Formula  Case  Theory  Remark  Result
gaseous WF5(SMe)  name: pentafluoro(methanethiolato)tungsten  ωB97M-V//ωB97X-D3(BJ)  -  W 5d character of the added electron's orbital in the geometry-optimised anion 68 %; F 2p character of the added electron's orbital in the geometry-optimised anion 22 %; fraction of the excess-electron orbital not spanned by the occupied free-atom shells at the anion equilibrium geometry 6 %; √⟨r²⟩ of the excess-electron orbital at the anion's equilibrium structure 1.5 angstrom
amorphous sp²-bonded BN  reaction B-N + H2 → B-H + H-N of one molecule with one B-N bond, at one 1.48 Å bond picked for a low transition state, with the attacked B bonded to 3 N, and the leaving N to 3 B at angles of 102° and 143° to the bond  r2SCAN+rVV10  the glass is a bond-switching model  ZPE correction to the energy of the reactant complex (relative to the isolated molecule and pristine glass) 0.05 eV
bare MgO(100)  N atom (bonded to 2 C and Hf, and to Mg of the surface; N-C 1.46 Å, N-Hf 2.07 Å, N-surface Mg 2.42 Å) of intact adsorbed Hf(NMe2)4, coverage 0.71 per nm²  r2SCAN on r2SCAN+rVV10 geometries  -  ground-state partial charge on N from Bader analysis -1.32 e; atoms-in-molecules (AIM) charge on N with the core vacancy present and its charge counted -1.21 e; extra electrons in the adsorbate's Bader volumes with the core hole relative to the ground state (overestimate of charge transfer) 0.14
bare Cu(111) versus AlN(0001), with NH2 on three in four of the top Al atoms and NH3 on the rest  initial uptake of (cyclopentadienyl)tris(dimethylamido)hafnium with no inhibitor, precursor at 10 Pa  transition-state theory on r2SCAN+rVV10 (no better than guessing on published processes)  this method missed its lab check on sticking probabilities; first steps on ideal surfaces, not a film's selectivity; this approach missed its lab check on selectivity; uptake on AlN may be too high; uptake on Cu(111) may be too high  log10 of the relative uptake rate on Cu(111) versus AlN at 150 °C 25.0; log10 of the relative uptake rate on Cu(111) versus AlN at 250 °C 21.7; log10 of the relative uptake rate on Cu(111) versus AlN at 350 °C 18.9
a-InGaZnO4 cooled at a rate of 270 × 10¹² K/s  O atom (bonded to 1 In and 3 Zn; 3.10 Å from the defect) at an O vacancy (charge +2; the missing O was bonded to 1 In, 1 Ga and 1 Zn; nearest metals In at 2.6 Å, Zn at 2.7 Å, Zn at 2.8 Å, Ga at 2.9 Å and In at 3.1 Å)  LAK on r2SCAN geometries  such values missed their lab check; a learned potential made the glass; includes a lasting rearrangement of the glass  ¹⁷O QCC (C_Q) -2.35 MHz
the Σ41 (540)[001] symmetric tilt grain boundary in fcc Al  -  LAK + Landauer transport  the same calculation in r2SCAN missed its lab check  area-specific resistance 0.304 fΩ m²; mean electron reflectance 29.0 %; ballistic Landauer conductance per unit area 0.9520 ×10¹⁵ S/m²
fourth transition state in the aqueous cleavage of the Si-Ge bond of SiH(GeH3)F-GeH3 (a cluster model of SiGe) by HF2⁻  3 further explicit waters, etchant at 1 mol/L, associative path; at this point: 2 H transfers  B3LYP-D4/C-PCM  -  d(Si–Ge) for the bond to the leaving group 5.888 angstrom; magnitude of the unstable-mode frequency 219 cm-1
O-loss channel forming As(OH)2⁻ in DEA to gaseous AsO(OH)2  -  B2GP-PLYP-D3(BJ)//ωB97X-D3(BJ)  not checked against measurements  0 K thermochemical limit for the reaction 2.75 eV